Computed values

the reaction cyclo[C(CH(CH3)2)CHCHC(CH3)(O)CHCH]* → cyclo[C(C(CH3)2)CHCHC(CH3)(O)CHCH]* + H* on Ru(10-11) by rev-vdW-DF2 (remark: this method missed its lab check) => ETS − EIS, with the adsorbed reactant as initial state 0.19 eV
reaction Mo((CH3)3CN)2Cl2* → Mo(CH3C(CH2)(CH3)N)((CH3)3CN)Cl2* + H* on Mo(110) by RPBE//rev-vdW-DF2 (remark: it probably has a faster way to split) => ETS − EIS, with the adsorbed reactant as initial state 0.86 eV, apparent activation energy relative to the gas-phase reactant -1.46 eV